Calculated properties

| crystal | space group | functional | result |
|---|---|---|---|
| LaPt₄Sn | F4̄3m | r2SCAN | states at the Fermi level per eV per atom of its element (La 5d) 0.42; states at the Fermi level per eV per atom of its element (La 4f) 0.14; states at the Fermi level per eV per atom of its element (Pt 5d) 0.39; states at the Fermi level per eV per atom of its element (Sn 5s) 0.016; states at the Fermi level per eV per atom of its element (Sn 5p) 1.14 |
| Pd₄SiAs | Pnma | r2SCAN | states at the Fermi level per eV per atom of its element (Pd 4d) 0.25; states at the Fermi level per eV per atom of its element (Si 3p) 0.26; states at the Fermi level per eV per atom of its element (As 4s) 0.13; states at the Fermi level per eV per atom of its element (As 4p) 0.52 |
| PaRuGa2 | P21/m | r2SCAN | states at the Fermi level per eV per atom of its element (Pa 6d) 0.52; states at the Fermi level per eV per atom of its element (Pa 5f) 1.14; states at the Fermi level per eV per atom of its element (Ru 4d) 0.31; states at the Fermi level per eV per atom of its element (Ga 4s) 0.071; states at the Fermi level per eV per atom of its element (Ga 4p) 0.22 |
| Ir₄GaAl₃ | P4/mmm | r2SCAN | states at the Fermi level per eV per atom of its element (Ir 5d) 0.30; states at the Fermi level per eV per atom of its element (Ga 4s) 0.007; states at the Fermi level per eV per atom of its element (Ga 4p) 0.071; states at the Fermi level per eV per atom of its element (Al 3p) 0.065 |